[r2SCAN+rVV10] Cs₂Cu₂AuBr₆ [C2/m, No. 12]: formation energy from the elements = -0.93 eV/atom
[r²SCAN] BaV₂As₂ [I4/mmm, No. 139]: asymptotic Curie temperature = -893 K
[r2SCAN+rVV10] NaAg₂SbBr₈ [P2/m, No. 10]: formation energy from the elements = -0.63 eV/atom
[r2SCAN+U+rVV10] Tl₃AgMn₂Br₉ [P-3m1, No. 164]: Ag local moment = -0.15 μ_B, Mn local moment = 4.36 μ_B